[PET-OMat-S (machine-learned potential)] Pd3TiSr2As4 in P-4m2, no. 115: bulk modulus = 79 GPa
[r²SCAN+rVV10] B2 IrSc(110) surface, 6.8 Å film: work function = 4.34 eV
[HSE06+D3(BJ)] Ga5In3Se4S4 in Pm, no. 6: computed band gap = 1.77 eV
[HSE06] Zn6Cd2S5Te3 in P3m1, no. 156: computed widest gap near the Fermi level = 0.599 eV, computed gap between filled and empty levels = 0.599 eV
[PET-MAD-S 1.6 (machine-learned potential)] In2TeSe(11-20) surface in R-3m, no. 166, 4.2 Å film: surface energy = 0.28 J/m²
[r2SCAN] AlCo3Sc2(10-10) surface in P63/mmc, no. 194, 13.0 Å film: net magnetic moment = 0.53 μB per atom
[PBEsol] Ca4BaTe5 in C2/m, no. 12: computed band gap = 1.33 eV
[HSE06] Mo4NbTa3 in P4/mmm, no. 123: density of states within about 0.4 eV of the Fermi level = 0.619 states/eV per atom
[r2SCAN] Au5Cu3Sn8 in P3m1, Pb substituting for Sn (site 6 of 8), 1 in 24: substitution energy = 0.19 eV
[r²SCAN+rVV10] Al3Zn2 in P-3m1, no. 164, neutral boron interstitial defect, 35-atom cell: density of states within about 0.4 eV of the Fermi level = 0.304 states/eV per atom
[PBEsol] Gd2CaO4 in Fd-3m, no. 227, neutral gadolinium vacancy, 28-atom cell: computed widest gap near the Fermi level = 2.874 eV, computed gap between filled and empty levels = 0.000 eV
[N12] NiIr7Ge4 in C2/m, no. 12: density of states within about 0.4 eV of the Fermi level = 0.618 states/eV per atom
[PBEsol+DMFT] Pt2CoRh(11-20) surface in R-3m, no. 166, 4.0 Å film: largest lasting moment of a d shell in the paramagnet = 1.652 μB, largest instantaneous moment of a d shell = 1.943 μB, mass enhancement of the quasiparticles = 2.272
[r2SCAN] V5InB2 in Immm: density = 6.328 g/cm³, mean distance to the nearest neighbour = 2.227 Å, lattice constant a = 3.245 Å, lattice constant b = 5.619 Å, lattice constant c = 11.26 Å, mean distance from B to its 7 nearest neighbours = 2.179 Å
[PBEsol] CoCaTeO5(110) surface in C2/c, no. 15, 10.1 Å film: net magnetic moment = 0.38 μB per atom
[PBEsol+DMFT] Ga2Ti2Y(100) surface in I4/mmm, no. 139, 8.0 Å film: largest lasting moment of a d shell in the paramagnet = 0.935 μB, largest instantaneous moment of a d shell = 1.867 μB, mass enhancement of the quasiparticles = 1.572
[HSE06] Ni5PdFe4 in Pmmm, no. 47: density of states within about 0.2 eV of the Fermi level = 0.298 states/eV per atom, spin polarisation near the Fermi level = -32.92 %, largest spin moment on one atom = 3.359 μB
[LDA] BiHfMg, (100) film, about 11 Å thick ({110} on the underlying tetragonal axes), with Hg for the outermost Mg: density of states within about 0.2 eV of the Fermi level = 0.419 states/eV per atom
[rVV10] Mo2WS5Te in Cm, no. 8, sheet, 3 layers: cleavage energy = 0.52 J/m²
[r2SCAN] CaNiAsN in P4/nmm, (100) surface, 3.7 Å film: ionization potential = 3.29 eV
[vdW-DF2] LaAu10Ag2 in P-1, neutral Ag vacancy (site 2 of 2), 26-atom cell, from the pure elements (remark: doubtful: it includes the strain energy of another functional's geometry): formation energy = -1.05 eV
[HSE06] ZnAg4Mg2Ba in R-3m, no. 166, neutral interstitial barium, 32-atom cell: density of states within about 0.4 eV of the Fermi level = 0.379 states/eV per atom
[PBEsol] AlGa4N3P2(100) surface in C2, no. 5, 15.4 Å film: electron affinity = 4.82 eV
[SG4] TaTi2Zr3N6 in C2/m, no. 12, substitutional oxygen impurity at the nitrogen site (site 2 of 2), 1 in 18: density of states within about 0.4 eV of the Fermi level = 0.393 states/eV per atom